DFT results

| Crystal | Space group | Method | Elastic modulus C44 [GPa] | Poisson's ratio from the Hill-averaged bulk and shear moduli | Polycrystalline longitudinal sound velocity [km/s] | Polycrystalline shear wave velocity [km/s] | θD from the mean sound velocity [K] |
|---|---|---|---|---|---|---|---|
| Zr₂W₂C₃ | No. 166 | PET-OMat-S (machine-learned potential) | 68.79 | 0.309 | 6.001 | 3.152 | 448.1 |